Simulation summary

Calculations on a V_S center in Cu₂Ga₂SeS₃ [C2] (site 4c at 0.25 0.24 0.25) with r²SCAN with HSE06 band edges (remark: further charges may be stable) yield a unpaired electrons (charge 0) of 0.00, a unpaired electrons (charge -1) of 1 and a unpaired electrons (charge -2) of 0.00.
Calculations on a V_Br center in RbAuBr₄ [P2₁/c] (site 4e at 0.46 0.7 0.33) with r²SCAN+rVV10 with HSE06 band edges yield a unpaired electrons (charge +1) of 0.00, a unpaired electrons (charge 0) of 1 and a unpaired electrons (charge -1) of 0.00.
With r²SCAN with HSE06 band edges, we obtain for a Caᵢ center in Ca₃MgO₄ [Cmmm] (remark: further charges may be stable) a unpaired electrons (charge +2) of 0.00, a unpaired electrons (charge +1) of 1 and a unpaired electrons (charge 0) of 0.00.
With r²SCAN with HSE06 band edges, we obtain for Ge on Ga's site in AgGaGeS4 [I-4] a unpaired electrons (charge +1) of 0.00, a unpaired electrons (charge 0) of 1 and a unpaired electrons (charge -1) of 0.00.
With r²SCAN with HSE06 band edges, we obtain for a Si_V center in Sr₂V₂O₇ [C2/m] (remark: further charges may be stable) a unpaired electrons (charge 0) of 1 and a unpaired electrons (charge -1) of 0.00.
With r²SCAN with HSE06 band edges, we obtain for a Li_Sr center in SrY₂Si₃O₁₀ [P1̄] (remark: further charges may be stable) a unpaired electrons (charge 0) of 1 and a unpaired electrons (charge -1) of 0.00.
Calculations on a Nb_Zr center in CaY₂ZrO₆ [R3] with r²SCAN with HSE06 band edges yield a unpaired electrons (charge +1) of 0.00, a unpaired electrons (charge 0) of 1, a unpaired electrons (charge -1) of 2 and a unpaired electrons (charge -2) of 3.
Calculations on a Co_Sn center in kiddcreekite Cu₆SnWS₈ with r²SCAN with HSE06 band edges (remark: further charges may be stable) yield a unpaired electrons (charge +1) of 0.00, a unpaired electrons (charge 0) of 1, a unpaired electrons (charge -1) of 2 and a unpaired electrons (charge -2) of 3.